Computed values

| Formula | Symmetry | Case | Method | Remark | Highest phonon wavenumber at q = 0 (without LO–TO splitting) [1/cm] | observed |
|---|---|---|---|---|---|---|
| Cd₄PbS₅ | R3m | - | PET-OMat-S (machine-learned potential) | without LO-TO splitting | 285 | - |
| BaGa₂Ni₂ | C2/m | - | MACE-MPA-0 (machine-learned potential) | without LO-TO splitting | 238 | - |
| Cu₄MgP₂ | P4₂/mnm | -0.8% biaxial strain in the (001) plane | GGA-PBEsol | without LO-TO splitting | 375 | - |
| Be₂MgS₂Se | Cc | -1.2% uniaxial strain along [001] | CHGNet 0.3.0+D3(BJ) (machine-learned potential) | without LO-TO splitting | 511 | - |
| Br₅GaRb₄ | I4 | - | GGA-PBEsol | without LO-TO splitting | 116 | - |
| rock-salt lead selenide | - | - | DFT-LDA | without LO-TO splitting | 57 | zone-centre TO phonon 5.4 meV (far-infrared reflection) |
| Tl2H2I3Br | Fmm2 | +1% biaxial strain in the (001) plane | HISS | without LO-TO splitting | 1812 | - |
| AsB₂Sb | P-4m2 | +4.5% shear strain between [100] and [001] | r2SCAN meta-GGA | without LO-TO splitting | 688 | - |
| MoOBr2I2 | C2/m | +0.75% biaxial strain in the (001) plane | rVV10 | without LO-TO splitting | 401 | - |
| CScY | P2/m | +1.6% uniaxial strain along [010] | GGA-PBEsol | without LO-TO splitting | 535 | - |
| cubic magnesium peroxide | - | - | r2SCAN meta-GGA | without LO-TO splitting | 910 | - |
| K2LiAs | R3m | - | PET-MAD-S 1.6 (machine-learned potential) | without LO-TO splitting | 286 | - |
| ruthenium monoboride | P-6m2 | +1.2% biaxial strain in the (11-20) plane | PET-OMAD-S (machine-learned potential) | without LO-TO splitting | 549 | - |
| AcCs₂LaS₃Te | Pm | on the lattice of Cs2AcLaSeS3 | GGA-PBEsol | without LO-TO splitting | 235 | - |
| TiRh3 | Pm-3m | - | HSE06 hybrid DFT | without LO-TO splitting | 232 | - |
| AgI₅Zn₂ | P1 | at 3 GPa | GGA-PBEsol | without LO-TO splitting | 208 | - |